## Hf5Ti3C8 (space group P1, #1), neutral Ti_{Hf} (site 3 of 5), 48-atom cell
DFT-r2SCAN results
average displacement of first-nearest-neighbor atoms away from the defect site: -0.043 angstrom
largest host-atom relaxation distance: 0.045 angstrom

## Hf3SnSe8 (space group P2/m, #10), neutral Sn_{Se} (site 2 of 3), 24-atom cell, from the pure elements
MACE-MPA-0+D3(BJ) (machine-learned potential) results
formation enthalpy: 1.5 eV

## Al4Si4TeSe3 (space group Pm, #6)
rev-vdW-DF2 results
calculated VBM–CBM gap: 1.1 eV

## 2H-elemental silver
DFT-HSE06 results
electronic density of states near the Fermi level (within about 0.4 eV): 0.239 states/eV per atom

## barium silicofluoride (BaSiF6) (space group Fm-3m, #225), (110) surface, 12.1 Å film
DFT-PBEsol results
E_vac − E_CBM: 2.2 eV

## In8GaSn6 (space group R-3, #148), (10-11) surface, 13.6 Å film
DFT-PBEsol results
specific surface energy: 0.4 J m⁻²

## NaBaNb2O6 (space group P4/mmm)
HSEsol results
bulk modulus K: 208 GPa

## Al6C3N2 (space group R-3m, #166), Re_{Al} (next to 1 N), 1 in 24
mBEEF results
remark: doubtful
total magnetic moment per cell: 0.428 Bohr magnetons
largest local spin magnetic moment μ_spin: 0.095 Bohr magnetons

## Cs2LiIrBr6 (space group P-3m1, #164), Te_{Br}, 1 in 18
DD-RSH-CAM results
calculated electronic gap between occupied and empty levels: 2.618 eV
total magnetic moment per cell: 1 Bohr magnetons
largest local spin magnetic moment μ_spin: 0.441 Bohr magnetons

## tetragonal copper cadmium germanium selenide, Sc_{Cd}, 1 in 5
MACE-MPA-0+D3(BJ) (machine-learned potential) results
energy of substitution: -1.9 eV

## RuRh5Al6 (space group Immm), (001) surface, 6.3 Å film
optB88-vdW results
remark: doubtful: it includes the strain energy of another functional's geometry
specific surface energy: 2.2 J m⁻²

## LiAgPb2Te2F2 (space group P-4m2, #115)
HSE12 results
calculated VBM–CBM gap: 1.8 eV

## Mo3Ga2B2 (space group Immm)
DFT-HSE06 results
electronic density of states near the Fermi level (within about 0.4 eV): 0.515 states/eV per atom

## Y2Ir4CuP3 (space group P-4m2, #115), S_{P} (4-fold site), 1 in 12
HSE12s results
remark: doubtful: the average over energy may be far from the value at the Fermi level itself, and can even change the other way
electronic density of states near the Fermi level (within about 0.4 eV): 0.249 states/eV per atom

## Zr2TiRh3 (space group Immm, #71), (001) surface, 7.3 Å film
PET-OMat-S (machine-learned potential) results
specific surface energy: 1.3 J m⁻²

## LiBa4Ta3O12 (space group Im-3m, #229), neutral H_{i}, 40-atom cell
AM05 results
calculated widest gap in the density of states around E_F: 2.815 eV
calculated electronic gap between occupied and empty levels: 0.000 eV